Calculated properties

beta-Ga2O3 (space group C2/m), Sn on Ga's site next to Zn on Ga's site, charge +1, spin 1/2, on the Ga site with 4 O at a mean 1.84 Å and the Ga site with 6 O at a mean 2.00 Å, about Cs symmetry by PBEsol on HSE06 geometries → net spin magnetization summed over all Ga sites -0.01 electrons, net spin magnetization summed over all O sites 0.97 electrons, net spin magnetization summed over all Sn sites 0.00 electrons, net spin magnetization summed over all Zn sites 0.04 electrons
wurtzite GaN (space group P63mc), Mn on Ga's site next to a vacancy of Ga, charge -3, spin 2, about Cs symmetry by DD-PBE0 on HSE06 geometries (remark: may be spin-contaminated) → net spin magnetization summed over all Ga sites 0.12 electrons, net spin magnetization summed over all Mn sites 3.91 electrons, net spin magnetization summed over all N sites -0.03 electrons
cubic In2O3, Ga(In)–Ga(In) center, +1 charge state, spin-1/2, at In sites with 6 and 6 O neighbors at average distances of 2.18 and 2.19 Å respectively, near-C1 symmetry by PBEsol on HSE06 geometries → net spin magnetization summed over all Ga sites -0.01 electrons, net spin magnetization summed over all In sites -0.01 electrons, net spin magnetization summed over all O sites 1.02 electrons
InGaZnO4 (space group #10), Mg(Zn)–W(In) center, Ga/Zn order: rows, net charge: +2, spin: 1/2, site: In (6 O, d_avg = 2.19 Å), approx. point group: C1 by HSE06 (remark: sensitive to the k-mesh) → net spin magnetization summed over all Ga sites 0.01 electrons, net spin magnetization summed over all In sites 0.03 electrons, net spin magnetization summed over all Mg sites 0.00 electrons, net spin magnetization summed over all O sites 0.19 electrons, net spin magnetization summed over all W sites 0.76 electrons, net spin magnetization summed over all Zn sites 0.00 electrons
diamond cubic Si (space group #227), Ga(Si)–Mn(i) center, charge state +1, total spin 5/2, approximate point group C3v by PBEsol on HSE06 geometries → net spin magnetization summed over all Ga sites 0.09 electrons, net spin magnetization summed over all Mn sites 3.45 electrons, net spin magnetization summed over all Si sites 1.46 electrons
zinc-blende GaP (space group F-43m), Li on Ga's site, charge -1, spin 1/2, about C3v symmetry by PBEsol on HSE06 geometries → net spin magnetization summed over all Ga sites 0.11 electrons, net spin magnetization summed over all Li sites 0.04 electrons, net spin magnetization summed over all P sites 0.85 electrons